Calculated properties

Formula  Symmetry  Case  expt.  Functional  Remark  Result
tetragonal Ca<sub>2</sub>Rh<sub>3</sub>PtSn<sub>4</sub>  P-4m2  neutral platinum on the rhodium site (Pt<sub>Rh</sub>) (4-fold site), 30-atom supercell, elemental reference states  -  DFT-r2SCAN  -  formation enthalpy -0.08 eV
tetragonal Sc<sub>2</sub>FeAg (110)  P4/mmm  film 6.6 angstroms in thickness  -  DFT (LDA)  doubtful  γ<sub>surf</sub> 1.73 J/m2
tetragonal tungsten monoboride (100)  -  film 7.8 angstroms in thickness  -  DFT-PBEsol  -  γ<sub>surf</sub> 4.02 J/m2
orthorhombic Hf<sub>2</sub>Pt<sub>2</sub>InSb  Fdd2  neutral interstitial lithium (Li<sub>i</sub>), 24-atom supercell, elemental reference states  -  DFT-r2SCAN  -  formation enthalpy 0.70 eV
Sc4TiIr5  P4/mmm  (110) surface, 6.5 Å film  -  HSEsol  -  workfunction 4.36 eV
trigonal SrPt<sub>2</sub>B  P3<sub>2</sub>12  chlorine substituting for boron (Cl<sub>B</sub>), 1/9 substitution  -  PET-OMAD-S (machine-learned potential)  -  substitution energy E<sub>sub</sub> 0.88 eV
tetragonal Cu<sub>2</sub>ZnGeTe<sub>4</sub>  I-4  chromium substituting for copper (Cr<sub>Cu</sub>) (site 2 of 2), 1/8 substitution  -  PBEsol+DMFT  -  largest long-lived d-shell local moment in the paramagnetic state 4.669 μB; maximum equal-time d-shell moment 4.706 μB
rhombohedral Fe<sub>4</sub>CoGa<sub>2</sub>  R-3m  -  -  PET-OMat-S (machine-learned potential)  -  stiffness matrix element C44 59.40 GPa; VRH Poisson's ratio 0.300; longitudinal sound speed in the polycrystalline material 5.266 km/s; transverse wave speed c<sub>T</sub> in a polycrystalline solid 2.816 km/s; Debye temperature from elastic constants 409.6 K
IrSF  R3m  I substituting for S, 1 in 16  -  DFT-PBEsol  doubtful: it includes the strain energy of another functional's geometry  substitution energy E<sub>sub</sub> 2.97 eV
tetragonal Pt<sub>4</sub>Pd<sub>5</sub>Ge<sub>4</sub> (101)  I4/m  film 11.1 angstroms in thickness  -  HISS  -  calculated VBM–CBM gap 0.00 eV
SSe<sub>8</sub>Sr<sub>10</sub>Te  No. 65  -  -  DFT-r2SCAN  -  cell volume per atom 31.3 Å^3/atom
CsH  P63/mmc  (10-10) surface, 7.4 Å film  CsH (Fm-3m): band gap = 4.4 eV (at zero pressure)  DFT-HSE06  -  calculated VBM–CBM gap 2.39 eV
Nb<sub>2</sub>VC<sub>2</sub>  -  (001) film, ~11 Å thick, indexed on the ordered crystal's axes  -  DFT-HSE06  -  workfunction 3.04 eV
tetragonal MnAgIn<sub>2</sub>Se<sub>4</sub>  I-42m  antimony substituting for selenium (Sb<sub>Se</sub>), 1/16 substitution  -  DFT (LDA)  -  near-Fermi-level density of states (DOS, window half-width ≈ 0.4 eV) 0.329 states/eV per atom; spin polarization near E<sub>F</sub> -48.44 %; cell spin magnetic moment 18.02 μB; largest single-site spin moment (m<sub>max</sub>) 4.016 μB
orthorhombic SrCaIr<sub>4</sub>In<sub>4</sub>  Cmmm  -  -  v2-sregTM  -  power reflection coefficient at 589 nm 56.02 %; refractive index at 589 nm 2.729; k (589 nm) 3.303; refractive index at 193 nm 1.436; k (193 nm) 1.755
rhombohedral Cs<sub>5</sub>CuAs<sub>2</sub> (10-10)  R-3m  film 8.8 angstroms in thickness  -  HSE12s  doubtful: it includes the strain energy of another functional's geometry  γ<sub>surf</sub> 0.23 J/m2
yttrium hypocarbide electride (10-11)  -  film 15.2 angstroms in thickness  -  DFT-r2SCAN  -  γ<sub>surf</sub> 1.25 J/m2
β-magnesium molybdate  -  palladium substituting for molybdenum (Pd<sub>Mo</sub>) (site 2 of 2), 1/4 substitution  -  PBEsol+DMFT  -  largest long-lived d-shell local moment in the paramagnetic state 0.019 μB; maximum equal-time d-shell moment 1.281 μB
SrPdMnGe2  I-4m2  neutral Pd-on-Ge antisite, 25-atom cell, from the pure elements  -  DFT-r2SCAN  -  formation enthalpy 0.58 eV
trigonal Y<sub>3</sub>ZnGa<sub>2</sub>  P-3m1  neutral yttrium monovacancy (V<sub>Y</sub>) (next to 5 Ga and 3 Zn), 36-atom supercell, elemental reference states  -  r²SCAN+rVV10  -  formation enthalpy 2.20 eV
La3Pt3P2  -  (001) film, about 8 Å thick (on the ordered crystal's own axes)  -  DFT-PBEsol  -  workfunction 3.88 eV
MgCdZn2O4  P2/m  neutral Cd-on-Mg antisite, 32-atom cell, from the pure elements  -  AM05  doubtful: it includes the strain energy of another functional's geometry  formation enthalpy 3.38 eV
orthorhombic NiGe  Pnma  (100) surface, 10.6 Å film  -  rev-vdW-DF2  doubtful: it includes the strain energy of another functional's geometry  γ<sub>surf</sub> 1.97 J/m2
Ti2RhPtCu2Al2  P-4m2  neutral Rh-on-Al antisite, 32-atom cell, from the pure elements  -  DFT-HSE06  doubtful: it includes the strain energy of another functional's geometry  formation enthalpy 1.45 eV